[DFT-PBEsol] LiScAuGa in F-43m: mean electron mass = 0.91 electron masses
[DFT (LDA)] Ga4P2AsSb in I-4: mean electron mass = 0.07 electron masses
[DFT-r2SCAN] AgCd2AlSe4 in I-42m: mean electron mass = 0.13 electron masses
[DFT-HSE06] InB2N3 in P3m1: mean electron mass = 0.60 electron masses
[LMBJ] SrOF in C2/m (remark: doubtful): mean electron mass = 2.65 electron masses
[r²SCAN+D3(BJ)] Rb2KTcO4 in I-4: mean electron mass = 1.74 electron masses
[DFT-PBEsol] KNaCaSn in F-43m: mean electron mass = 0.23 electron masses
[DFT (LDA)] Al2Ga2TeSSe4 in Pm: mean electron mass = 0.12 electron masses
[DFT-PBEsol] Li6SbAs in P4/mmm, (1,1) superlattice: mean electron mass = 0.35 electron masses
[SOGGA11] Hg2ZnSeTe2 in Imm2: mean electron mass = 0.05 electron masses
[TASK] PdIn2F6 in Fm-3m: mean electron mass = 2.96 electron masses
[DFT (LDA)] Pb2Cd2SeTe3 in Pm: mean electron mass = 0.10 electron masses
[DFT-PBEsol] CaTiTeO6 in P312: mean electron mass = 0.73 electron masses
[HISS] SrSiP2 in I-42d (remark: doubtful): mean electron mass = 0.55 electron masses
[DFT-PBEsol] Na2TiSe3 in Imm2 (remark: doubtful): mean electron mass = 2.12 electron masses
[DFT-r2SCAN] Ga6AsP3Sb2 in P1 (remark: doubtful): mean electron mass = 0.08 electron masses